Simulation summary

| Crystal | Space group | System | Functional | Remark | Result |
|---|---|---|---|---|---|
| SiIN(C(CH3)(NCH3))(CH3)* → Me-amd* + SiI* on the Si-terminated NiSi2(111) surface | - | Me-amd: N,N'-dimethylacetamidinate | harmonic transition-state theory on RPBE//rev-vdW-DF2 | a lower path, on which other bonds change too, may exist | log10(kf/s⁻¹) at 200 °C 4.3; log10(kf/s⁻¹) at 300 °C 5.9; log10(kf/s⁻¹) at 400 °C 7.0; 300 °C reverse rate constant per site at unit coverages, log10(k/s⁻¹) 4.0 |
| adsorbed lutetium atom on the Al/Lu-terminated (111) facet of Al3Lu in the cubic L1_2 phase | - | bulk-terminated surface | PBEsol | the same calculation in r2SCAN missed its lab check on pure metals' adatoms; this ideal face wouldn't be stable in equilibrium | activation energy for migration 0.46 eV; effective diffusion barrier, formation energy plus migration barrier, stoichiometric crystal at 300 °C 1.86 eV |
| transfer of the CH3C(CH)C(CH2)CH3 ligand from adsorbed Ru(CH3C(CH)C(CH2)CH3) to the Ru(10-15) surface, giving Ru* and CH3C(CH)C(CH2)CH3* | - | - | r2SCAN+rVV10//rev-vdW-DF2 | the same calculation in rev-vdW-DF2 missed its lab check; no saddle was found on the path | maximum energy along the proposed reaction path, relative to the adsorbed reactant 0.80 eV |
| elemental silicon-I | - | interstitial Fe, charge +1, spin 3/2, about C3v symmetry, nucleus: Si with 4 Si at 2.36 to 2.42 Å and 1 Fe at 2.70 Å, 2.7 Å from the atom with the most spin, mean of 3 alike | PBEsol on HSE06 geometries | - | spin-up minus spin-down electron count in the atom's Voronoi cell 0.011 electrons |
| gas-phase dissociative electron attachment e⁻ + ZrCl4(NCMe) → ZrCl3(NCMe)⁻ + Cl | - | NCMe: acetonitrile | B2GP-PLYP-D3(BJ)//ωB97X-D3(BJ) | not checked against measurements | thermochemical threshold Eth(0 K) 2.92 eV |
| tetragonal (P42/nmc) Hf0.5Zr0.5O2 with Y on 6.25% of the cation sites and compensating vacancies on 1.56% of the O sites | - | clamped to the polar phase's (001) plane at +1% biaxial strain, in its own lowest orientation, one quasi-random Hf15Zr15Y2O63 cell | r2SCAN | not checked against measurements; the tetragonal cell is distorted, and is tetragonal only on average | ε∞ (mean) 4.76 |
| SiHCl3(ad) → SiCl3(ad) + H(ad) on Co/Si-terminated CoSi(100) precovered with 7.7 × 10¹⁴ O atoms/cm² | - | 1.17 nm² of surface per periodic cell | rev-vdW-DF2 | this method missed its lab check on clean surfaces' barriers; the surface itself rearranges; the layer rearranges into a lower form than its reference; an adsorbed state may be short-lived; it may split as it lands; the layer has a lower arrangement that the search missed; counts from the reactant's rearranged layer; the barrier may be too low, as DFT didn't follow the whole path | activation energy from the adsorbed reactant 0.26 eV |
| ring-C6 adsorbed on Al-terminated θ-CuAl2(001) | - | ring-C6: a ring of bare carbon atoms | RPBE//rev-vdW-DF2 | the same calculation in rev-vdW-DF2 missed its lab check; the surface itself rearranges | formation energy relative to CH4(g) and H2(g) 13.15 eV |
| Ni at the Rh/SiO2 coincidence phase boundary, (111) plane of Rh against the O-terminated (0001) plane of α-quartz SiO2 | - | A = 0.81 nm² per solute, coincidence lattice of 13:4 surface meshes, azimuthal rotation 13.9°, SiO2 strained by -1.5% and -1.5% | r2SCAN | this method missed its lab check; an idealized interface, with no sites tried inside the SiO2; the host has moments that may be an artifact; the fracture surfaces are metastable; the bare oxygen-rich face may have a lower form | Rice-Wang change in work of separation per solute atom, solute on the Rh fracture surface (negative if embrittling) -0.19 eV; change in ideal work of separation per area, solute remaining on the Rh surface -0.04 J m-2 |
| Cr–Rb pair (neutral atoms, isolated) | - | lowest-lying state found, measured from the free-atom dissociation limit | scalar-relativistic LDA | not checked against measurements | interaction energy at a separation of 2 Å 1.655 eV; interaction energy at a separation of 2.2 Å 0.469 eV; interaction energy at a separation of 2.4 Å -0.197 eV; interaction energy at a separation of 2.6 Å -0.597 eV; interaction energy at a separation of 2.8 Å -0.826 eV |
| 2H-WSe2:V (P63/mmc, [V] = 5.0×10²⁰ cm⁻³, 3.12% of W sites) | - | periodically doped bulk layered solid, neutral dopants, cell held at the pristine r2SCAN+rVV10 size and shape, no spin-orbit interaction | LAK on r2SCAN+rVV10 geometries | the same calculation in HSE06 missed its lab check | calculated Δ(EC − EV) on doping for the host-like band edges -0.047 eV |
| amorphous In-Ga-Zn oxide (In:Ga:Zn = 4:1:1) | - | Ga atom (bonded to 4 O; to 5 O without the defect; 2.98 Å from the defect) at interstitial H (charge -1; as a hydroxyl; nearest metals Zn at 2.5 Å, In at 2.8 Å, In at 2.8 Å, Ga at 3.0 Å and Ga at 3.1 Å) | HSE06 on r2SCAN geometries | such values missed their lab check; a learned potential made the glass; it may ionize in a larger cell; metals trap two of the electrons, and in HSE06 such forms are almost never as stable as charge +1 | quadrupole interaction constant C_Q of the ⁷¹Ga nucleus 22.6 MHz |
| gaseous Mo(NtBu)2 | - | name: bis(tert-butylimido)molybdenum | B2GP-PLYP-D3(BJ)//ωB97X-D3(BJ) | not checked against measurements; a ground state's spin is unsure; spin-contaminated | adiabatic ionization energy (AIE) 6.45 eV; VEA 0.87 eV |
| e + GeOBr → Br + GeO+ + 2e (dissociative ionization, gas phase) | - | - | r2SCAN-D4//ωB97X-D3(BJ) | not checked against measurements | thermochemical threshold Eth(0 K) 12.10 eV |
| NH2/NH-terminated amorphous Si3N4 (4.3 NH2/nm², 4.3 NH/nm²) | - | reaction NH2* + Hacac → acac* + NH3 (Hacac = acetylacetone (enol)), cell footprint 1.16 nm² | ωB97M-V//r2SCAN+rVV10 | not checked against measurements; its edge-sharing tetrahedra may be unusually reactive; one patch of a glass that a learned potential made; the slab has a lower form | reaction energy from the separated reactants to the separated products -0.58 eV |
| a free-standing (-101) film of 8 cation layers cut from monoclinic (P21/c) ZrO2 | - | with 3 HF taken up on each face per 35 Å² cell | r2SCAN+rVV10 | not checked against measurements | mean bond distance for surface fluorine with 1 nearest-neighbour cation 1.99 Å; mean q_Bader of surface F bound to 1 cation -0.74 e; ⟨dM–F⟩ for surface μ_2-F 2.13 Å; average q_Bader of surface F bound to 2 cations -0.76 e; ⟨dM–O⟩ for surface μ_3-O 2.10 Å; average q_Bader of surface O bound to 3 cations -1.30 e |
| AlCl adsorbed on the Al/Sc-terminated Al3Sc(111) surface | - | - | r2SCAN+rVV10//rev-vdW-DF2 | the same calculation in rev-vdW-DF2 missed its lab check | binding energy to the surface (negative if bound) -2.52 eV; formation energy, ΔE_form, using solid Al, HCl gas and H2 gas as references -1.75 eV |
| α-cristobalite SiO2(101) with 4.9 single silanols per nm² | - | reaction O-SiMe3* + H → O-SiMe2* + CH4 (ligand's removal by a hydrogen atom; following O-H* + SiMe3(NMe2) → O-SiMe3* + HNMe2; the grafted Si is bonded to one O of the surface), 1.63 nm² cell | transition-state theory on ωB97M-V//r2SCAN+rVV10 with a CCSD(T) cluster correction | not checked against measurements; a lower path may exist | lg(r/s⁻¹) per free surface site, gas → TS, 1 Torr, 100 °C -13.5; lg(r/s⁻¹) per free surface site, gas → TS, 1 Torr, 200 °C -9.6; lg(r/s⁻¹) per free surface site, gas → TS, 1 Torr, 300 °C -7.2; lg(r/s⁻¹) per free surface site, gas → TS, 1 Torr, 400 °C -5.4 |
| Al8Mo3 intermetallic | C2/m | Mo vacancy, cell_angle_beta 101 | RPBE + transition-state theory with r2SCAN vibrations | the same calculation in r2SCAN missed its lab check on diffusion in compounds; a lower path may exist; uses lower magnetic states in which it wasn't relaxed | lg D of the migrating defect in the [001] direction (c axis), D in cm² s⁻¹, 300 °C -34.4 |
| reaction SiCH3* → CH3* + Si* on Si-terminated MnP-type RhSi(011) (axes b < a < c) | - | - | r2SCAN+rVV10//rev-vdW-DF2 | not checked against measurements | reaction energy with each species adsorbed separately -0.19 eV |
| 3R-moly disulfide | - | interstitial Cr | r2SCAN+rVV10 | - | nearest-neighbor Cr-S distance (charge state +2) 2.38 Å; nearest-neighbor Cr-S distance (charge state 0) 2.36 Å |
| process Ti(NH2)F3(a) → Ti(HF)(NH)F2(a) at the N/Ti-terminated TiN(100) surface | - | - | r2SCAN+rVV10//rev-vdW-DF2 | this method puts whole depositions too far uphill | reaction energy with each species adsorbed separately 2.66 eV |
| lutetium-doped wurtzite GaN (8.33% of cation sites) | - | (0001) film biaxially strained by +2%, one Ga44Lu4N48 SQS, P reversal in 48 f.u., lowest path found, path unconstrained | r2SCAN | not checked against measurements | ΔEsw (switching barrier) 93.1 meV per formula unit |
| PtAl intermetallic | P213 | freestanding [110]-oriented nanowire, 1.5 nm in diameter,, 84 atoms per unit cell, composition Al42Pt42 | PBEsol on rescaled r2SCAN geometries | this method missed its lab check on elements' work functions | Φ 4.62 eV |